First-principles data

[PBEsol] hydroxylated (001) face of monoclinic-phase HfO2 with bridge-bonded OH at an areal density of 7.6 nm⁻², band of the antisymmetric Hf-O stretch of O bonded to three Hf (mixed with the bend of OH bonded to two Hf; the highest in wavenumber of 3 such; one mode per cell) at the reacting site after the step O-H* + O-HfCl3* → (O)2HfCl2* + HCl (earlier: HfCl4 binds at O-H and loses Cl as HCl; one surface proton had also moved), cell area 1.1 nm² (remark: such values missed their lab check in r2SCAN+rVV10; the product may have lower forms): harm. freq. = 733 cm-1